SnRh3Na3O8 (R-3m) was studied in DFT (r2SCAN), where its calculated SOC-corrected minimum direct gap equals 1.65 eV.

PaIn2TlCl8 (P2/m) was studied in r2SCAN+rVV10, where its calculated SOC-corrected minimum direct gap equals 0.75 eV.

Within r2SCAN+rVV10, Rb2CsSbBr6 (P2_1/c) is found to have a calculated SOC-corrected minimum direct gap of 3.09 eV.

TlAcI4 (C2/m) was studied in r2SCAN+rVV10, where its calculated SOC-corrected minimum direct gap equals 2.68 eV.

TlK2RbCl4 (P2/m) was studied in r2SCAN+rVV10, where its calculated SOC-corrected minimum direct gap equals 4.27 eV.

Tl6SBr4 (P4/mnc) was studied in r2SCAN+rVV10, where its calculated SOC-corrected minimum direct gap equals 1.58 eV.

Cu2HfTe2S (C2/m) was studied in DFT (r2SCAN), where its calculated SOC-corrected minimum direct gap equals 0.69 eV.

K3In2I5 (C2/m) was studied in r2SCAN+rVV10, where its calculated SOC-corrected minimum direct gap equals 2.56 eV.